First-principles data

Sr4RhPt (space group C2/c), (001) surface, 8.3 Å film | SevenNet-l3i5 (machine-learned potential) | surface energy: 0.33 J/m^2
Mg₂Pt₅Au intermetallic (space group Pbam), neutral Au-site vacancy (V(Au)), 32 atoms per supercell, pure elements as reference | DFT-HSE06 (remark: doubtful: it includes the strain energy of another functional's geometry) | energy of formation: 1.49 eV